DFT results

* rock salt Al0.67Sc0.33N with Ga on 16.7% of the cation sites, stress-free, one quasi-random Al24Sc16Ga8N48 cell: r2SCAN+rVV10 effective coordination number of N 5.8, mean bond length of N 2.108 Å
* CH3CH(ads) → CH2CH(ads) + H(ads) on Al-terminated RuAl(100): RPBE//rev-vdW-DF2 activation barrier from the adsorbed reactant 0.96 eV
* reaction SiH2Br* → SiH2* + Br* on Si-terminated ZrSi2(021) (axes c < a < b): harmonic transition-state theory on r2SCAN+rVV10//rev-vdW-DF2 (remark: the same calculation in rev-vdW-DF2 missed its lab check on barriers) log10 of the forward rate constant in s⁻¹ (200 °C) 8.3, log10 of the forward rate constant in s⁻¹ (300 °C) 9.1, log10 of the forward rate constant in s⁻¹ (400 °C) 9.6, log10 of the backward rate constant in s⁻¹ (300 °C, per site at unit coverages) 2.1
* migration of atomic oxygen into the Al-terminated (001) face of θ-phase CuAl2, most weakly bound atom of a 9.6 atoms/nm² O adlayer (7 per cell), the rest remaining adsorbed, from its most stable subsurface site within 2.15 Å of the surface to its most stable site at a depth of 2.15–5 Å: rev-vdW-DF2 (remark: not checked against measurements; the layer reconstructs the surface, and other reconstructions may be lower; a host atom moved far off its site; a whole plane shifted sideways, so it may depend on the slab's size) overall barrier (without zero-point energy) 1.22 eV, zero-point correction to the barrier -0.02 eV, rate prefactor (300 °C) 6.3e+12 s⁻¹
* TaCl2I⁺ + Cl + 2e⁻ channel in electron ionization of gaseous TaCl3I: ωB97M-V//ωB97X-D3(BJ) (remark: not checked against measurements) thermochemical threshold energy at 0 K 11.85 eV
* underdense amorphous InGaZnO4 of density 5.24 g/cm³, In atom (bonded to 6 O; 3.58 Å from the defect) at an O vacancy holding one H (charge -1; as H on metal; the missing O was bonded to 1 In, 1 Ga and 1 Zn; nearest metals Ga at 1.7 Å, Zn at 1.9 Å, Zn at 2.9 Å, In at 3.2 Å and In at 3.6 Å): r2SCAN meta-GGA (remark: such values missed their lab check, which had only other elements; a learned potential made the glass; it may ionize in a larger cell; metals trap two of the electrons, and in HSE06 such forms are almost never as stable as charge +1; the sign means little, as η is near 1) quadrupole coupling C_Q of ¹¹⁵In -182 MHz, field-gradient asymmetry η 0.92
* interstitial H at the Σ5 (310)[001] symmetric tilt grain boundary in fluorite CoSi2, solute coverage 1.12 atoms/nm²: r2SCAN + Landauer transport (remark: this method missed its lab check on pure metals' clean boundaries; a lower structure may exist; may not be converged) specific resistance added to the clean boundary's 0.16 fΩ m², specific resistance 2.51 fΩ m², mean electron reflection probability 66.7 %, Landauer conductance per area 0.2651 ×10¹⁵ S/m²
* the gas-phase dissociative ionization e⁻ + RhH(PF3) → RhH + PF3⁺ + 2 e⁻: PBE0-D3(BJ)//ωB97X-D3(BJ) (remark: not checked against measurements) thermochemical threshold energy at 0 K 13.21 eV